According to r²SCAN, ZrTi4N2 [R-3m] has an atomic volume of 13.9 Å³/atom. At the r²SCAN level, the (0001) surface plane of rhombohedral AsCdKO4 [R-3] shows an E_surf of 0.21 J m⁻².